| formula | system | theory | remark | result |
|---|---|---|---|---|
| gaseous GaCl3(C2H4) | name: trichloro(ethylene)gallium | binary-encounter-Bethe (BEB) theory on G0W0 levels//ωB97X-D3(BJ) | not checked against measurements | total electron-impact ionization cross section at 100 eV 17.3 Å²; total electron-impact ionization cross section at 200 eV 13.7 Å²; total electron-impact ionization cross section at 500 eV 8.21 Å²; total electron-impact ionization cross section at 1000 eV 5.06 Å² |
| α-gallium nitride | Li_Ga–Fe_Ga pair, charge +1, spin 3, about Cs symmetry, nucleus: N with 3 Ga at 1.95 to 1.96 Å and 1 Li at 2.20 Å, 3.85 Å from the atom with the most spin, mean of 2 alike | r²SCAN on HSE06 geometries | may be spin-contaminated; in a test radical the isotropic part was over 25% off the all-electron value | isotropic ¹⁴N hfcc 7.15 MHz; axial part b of the ¹⁴N hyperfine interaction (A∥ = a_iso + 2b) 5.14 MHz |